Simulation summary

compound  symmetry  case  method  result
ZrTi2N3  Immm  (001) surface, 13.9 Å film  DFT (PBE)  mean density of states in a window of roughly ±0.2 eV centred on E_F 0.397 states/eV per atom
(100)-oriented Bi1 Sb1 Te3 surface  Immm  4.6 Å thick film  DFT (PBE)  work function 3.71 eV